Calculated properties

Crystal & Symmetry & System & Theory & Remark & Result \\
\hline
hydroxylated m-HfO$_2$($\bar{1}$11) (2.3 terminal OH nm⁻², 2.3 bridging OH nm⁻²) & - & reaction O-H* + SiH3Cl → O-SiH3* + HCl (first ligand exchange), 1.31 nm² cell & HSE06-D3(BJ)//r2SCAN+rVV10 & - & calculated HOMO–LUMO gap of the thin slab before reaction (including surface states) 5.93 eV; highest occupied level of the slab relative to the vacuum level before the reaction -7.75 eV; slab LUMO energy relative to vacuum before the reaction step -1.82 eV \\
dangling bond of Si3≡Si• type near the Si(001)/HfSiO$_4$ interface & - & 0.6 Å into the Si from interface 1, the upper (001) face of Si against HfSiO4, total charge 0, reaction: Si-H + HF → Si-F + H2 & RPBE & one path at one site in one model; not checked against measurements & forward activation energy 1.11 eV; E$_{TS}$ − E$_{FS}$ 1.39 eV; ΔE = E$_{final}$ − E$_{initial}$ -0.28 eV \\
cubic SrTiO$_3$ (Pm-3m) with a 12.5% Sb fraction on the Ti sublattice (2.1×10²¹ cm⁻³) & - & periodic array of neutral dopants, at the undoped r2SCAN lattice, no spin-orbit coupling & LAK on r2SCAN geometries & not checked against measurements; forms that distort the whole host were lower & Fermi level relative to the conduction band minimum in the rigid-band model of the undoped host with the same number of electrons 0.214 eV; DOS at the Fermi level in the rigid-band approximation (undoped host, same electron density) 1.7e+22 per eV per cm³ \\
Ru$_2$Al$_3$ & I4/mmm & interstitial Br (Br$_{i}$), under 1 bar of Br2, if no compound forms & r2SCAN+rVV10 on rescaled r2SCAN geometries & not checked against measurements; the small cell strains the interstitial, raising its energy & log₁₀ solubility of Br (Br/host atomic ratio) at 100 °C -89.0; log₁₀ solubility of Br (Br/host atomic ratio) at 400 °C -51.8; log₁₀ solubility of Br (Br/host atomic ratio) at 800 °C -34.5 \\
amorphous Ga-Zn-O with Ga:Zn = 5:1 & - & O atom (bonded to 2 Ga and 1 Zn; 3.71 Å from the defect) at an O vacancy holding one H (charge -1; as H on metal; the missing O was bonded to 3 Ga; nearest metals Ga at 1.8 Å, Ga at 1.8 Å, Ga at 1.9 Å, Zn at 3.6 Å and Ga at 3.6 Å) & HSE06 on r2SCAN geometries & such values missed their lab check; a learned potential made the glass; metals trap two of the electrons & nuclear quadrupole coupling constant C_Q of ¹⁷O 5.28 MHz \\
reaction Yb$_2$(C$_5$H$_5$)$_4$(NH$_2$)$_2$(cr) = Yb$_2$(C$_5$H$_5$)$_4$(NH$_2$)$_2$(g) & - & molecular crystal, space group I222 & r2SCAN-D4//rev-vdW-DF2 & the same calculation in rev-vdW-DF2 missed its lab check on differences between like compounds & static energy of sublimation ΔE$_{sub}$, phonons and molecular vibrations excluded 134.9 kJ mol⁻¹; ΔH$_{sub}$(298 K) 128.7 kJ mol⁻¹; DFT-D4 dispersion term in the electronic sublimation energy 80.2 kJ mol⁻¹ \\
Ru(0001) (clean) & - & band of the W-Cl stretch of Cl bonded to W (one mode per cell) at the reacting site after the step WCl4* → WCl3* + Cl* (earlier: WCl5 dissociates at its bond to Cl), 1.0 nm² cell & r2SCAN+rVV10 & the product may have lower forms & mean bond length ⟨r⟩ of the stretching bonds 2.316 Å; k$_∥$ (Cartesian, interatomic, along the bond) 11.2 eV/Å² \\
the gas-phase protolysis AlCl2F + HCl → AlCl3 + HF & - & - & transition-state theory with Eckart tunneling on PBE0-D3(BJ)//ωB97X-D3(BJ) & the same calculation in ωB97M-V missed its lab check on rates; overstated, as the saddle lies below the reactants & log10 k$_{HPL}$ at 100 °C (k in cm³/molecule/s) -12.5; log10 k$_{HPL}$ at 200 °C (k in cm³/molecule/s) -11.9; log10 k$_{HPL}$ at 300 °C (k in cm³/molecule/s) -11.7; log10 k$_{HPL}$ at 400 °C (k in cm³/molecule/s) -11.7 \\
gaseous BF3(thf) & - & name: trifluoro(tetrahydrofuran)boron & G0W0@ωB97X-D3(BJ)//ωB97X-D3(BJ) & not checked against measurements & vertical ionization energy from occupied level 22 (counted from the HOMO, degenerate levels as one) 37.3 eV \\
C & Fd-3m & B on C's site next to Be on C's site, charge 0, spin 1/2, about Cs symmetry & DD-PBE0 on HSE06 geometries & probably depends on the cell's size & spin population summed over all B atoms 0.00 electrons; spin population summed over all Be atoms 0.08 electrons; spin population summed over all C atoms 0.92 electrons \\
zinc-blende Ge$_{0.5}$Si$_{0.5}$ & - & Au-for-Ge substitution (Au$_{Ge}$), ordered model, charge +1, no free-carrier scattering, 1e20 defects/cm³ & HSE06 (partly with r2SCAN force constants) + T-matrix and Boltzmann transport & the same calculation in r2SCAN missed its lab check on dopants that give free carriers; rough, as its electronic state depends on the k-points; the real, disordered material conducts heat much less well; rough, as an atom is too loosely held to be harmonic; the force constants are rough & phonon thermal conductivity k$_{ph}$ at 300 K for a Casimir length of 20 nm 6.69 W m⁻¹ K⁻¹; phonon thermal conductivity k$_{ph}$ at 300 K for a Casimir length of 100 nm 11.4 W m⁻¹ K⁻¹; phonon thermal conductivity k$_{ph}$ at 300 K for a Casimir length of 1000 nm 14.6 W m⁻¹ K⁻¹ \\
alpha-aluminum oxide & - & Mg–Zn defect pair (Mg$_{Al}$–Zn$_{Al}$), charge 0, spin 1, about C1 symmetry, nucleus: O with 2 Al at 1.84 to 1.93 Å, 1 Mg at 1.99 Å and 1 Zn at 2.24 Å, with the most spin & DD-PBE0 on HSE06 geometries & - & isotropic hyperfine interaction with the oxygen-17 nucleus -21.5 MHz; uniaxial hyperfine constant b of the oxygen-17 nucleus (A∥ = a + 2b) -57.1 MHz; nuclear quadrupole coupling constant of ¹⁷O -13.6 MHz; net unpaired spin inside the atomic Voronoi polyhedron 0.721 electrons \\
zinc blende ZnO with Li on 16.7% of the cation sites and Sc on 16.7% of the cation sites & - & stress-free, one quasi-random Zn32Li8Sc8O48 cell & HSE06 on r2SCAN+rVV10 geometries & this method missed its lab check & calculated E$_{gap}$ (counting any defect levels) 3.21 eV \\
amorphous In-Ga oxide (In:Ga = 1:1) & - & mean spectrum of 8 random O atoms, defect-free, quenched sample 6, 1 eV broadening, energy scale calibrated to ZnO's measured peak & r2SCAN with a full core hole & not checked against measurements; a learned potential made the glass & O K-edge XAS peak cross-section (1st of 2 peaks) 0.82 Mb; σ$_{abs}$ at O K-edge peak 2 of 2 0.94 Mb \\
In-Ga-Zn oxide (amorphous, 1:1:2 metal atomic ratio) & - & metal with a share of the trapped electrons at interstitial H (charge -1; with two electrons trapped on metals) & r2SCAN ΔSCF & not checked against measurements; a learned potential made the glass; without the cell's charged background, about 0.2 eV higher per unit of positive charge; some sites may ionize in a larger cell; some sites aren't minima in HSE06; most sites include a lasting rearrangement of the glass; most sites are probably less stable than at charge +1 & average Ga 2p binding energy shift for 8 sites occupied by Ga, with respect to the Ga average in the defect-free film -0.58 eV; minimum Ga 2p core-level binding-energy shift over 8 Ga sites (relative to the Ga mean in the defect-free film) -0.74 eV; E$_b$(Ga 2p, highest of 8 Ga sites) − E$_b$(Ga 2p, defect-free film mean) -0.50 eV \\
interstitial-type O defect near the boundary of non-crystalline La$_2$O$_3$ on non-crystalline SiO$_2$ & - & 5.3 Å into the amorphous La2O3 from interface 1, bonded to 3 La + 1 O at charge +2, bonded to 4 La at charge -2, Fermi level at the VBM of amorphous La2O3, against O2 molecules & HISS & one site in one model; not checked against measurements & formation energy, charge state +2 -3.82 eV; formation energy, charge state +1 -1.42 eV; formation energy, charge state 0 -0.33 eV \\
interstitial-type In defect near the boundary of non-crystalline HfO$_2$ on non-crystalline InGaZn$_4$O$_7$ & - & 6.0 Å into the amorphous HfO2 from interface 1, bonded to 6 O at charge +3, bonded to 1 Hf + 3 O at charge +1, Fermi level at the VBM of amorphous InGaZn4O7, against tetragonal In & r²SCAN & one site in one model; not checked against measurements & formation energy, charge state +3 -5.44 eV; formation energy, charge state +1 0.15 eV \\
surface reaction cyclo[C(CHC)CH(O)CHCCH](a) → CHCCHCH(O)CCHC(a) on the Rh(100) facet & - & - & harmonic transition-state theory on RPBE//rev-vdW-DF2 & - & log10(k$_f$/s⁻¹) at 200 °C 6.4; log10(k$_f$/s⁻¹) at 300 °C 7.6; log10(k$_f$/s⁻¹) at 400 °C 8.5; log10 k$_b$(300 °C) in s⁻¹, backward reaction 2.2 \\
wurtzite gallium(III) nitride & P6$_3$mc & Mn–N defect pair (Mn$_{Ga}$–N$_{i}$), charge -1, spin 2, about Cs symmetry, nucleus: Ga with 5 N at 1.93 to 2.03 Å, 3.16 Å from the atom with the most spin & DD-PBE0 on HSE06 geometries & - & e²qQ/h for ⁶⁹Ga 27.1 MHz; net unpaired spin inside the atomic Voronoi polyhedron 0.010 electrons \\
carbon substituted for silicon near the interface of Al$_2$O$_3$ with the (0001) face of 4H-SiC & - & 0.6 Å into the 4H-SiC from interface 2, the C face, (000-1), of 4H-SiC against Al2O3, at a site bonded to 4 C & HISS & one site in one model; includes a wider rearrangement of the stack; not converged with the cell's size; the same calculation in HSE06 missed its lab check & trap energy E$_T$ − E$_V$ for the -1/-2 transition, with E$_V$ of 4H-SiC 3.00 eV \\
In-Ga-Zn oxide (amorphous, 10:1:1 metal atomic ratio) & - & O atom (bonded to 3 In; 3.86 Å from the defect) at interstitial H (charge -1; as a hydroxyl; nearest metals Ga at 2.5 Å, In at 2.7 Å, In at 2.9 Å, In at 2.9 Å and In at 2.9 Å) & r²SCAN & not checked against measurements; a learned potential made the glass; metals trap two of the electrons, and in HSE06 such forms are almost never as stable as charge +1; without the cell's charged background, about 0.2 eV higher per unit of positive charge; with the core hole its sign may differ & initial-state contribution to the O 1s binding energy shift from the average over O atoms in the defect-free film -0.54 eV; defect-induced initial-state shift in the O 1s binding energy of the same atom 0.23 eV \\
In-Ga-Zn oxide (amorphous, 1:4:1 metal atomic ratio) & - & Ga atom (with a share of the trapped electrons; neighbours O at 1.83, 1.90 and 1.91 Å; nearest metal In at 2.64 Å; 1.48 Å from the defect) at an O vacancy (charge 0; the missing O was bonded to 1 In, 1 Ga and 1 Zn; nearest metals Ga at 1.5 Å, In at 1.8 Å, Zn at 2.5 Å, Ga at 3.3 Å and Ga at 3.5 Å) & r²SCAN & a learned potential made the glass & Δn$_s$ in the atomic sphere relative to the same atom without the defect 0.08 \\
interstitial O near the interface of amorphous Al2O3 on amorphous SiO2 & - & 0.3 Å into the amorphous SiO2 from interface 2, bonded to 1 Al + 1 O + 1 Si at charge 0, bonded to 3 Al at charge -2 & HSE & one site in one model; its depth differs with its charge & total spin magnetization in charge state -2 0.00 μ_B; shortest bond length of the O atom, to Al, charge state -2 1.766 Å; IAO charge of the O atom, charge state -2 -0.91 e \\
gas-phase dissociative electron attachment e⁻ + TeMe(NHtBu) → TeMe + NHtBu⁻ & - & - & CCSD(T)//ωB97X-D3(BJ) & not checked against measurements & 0 K thermochemical limit for the reaction 1.25 eV \\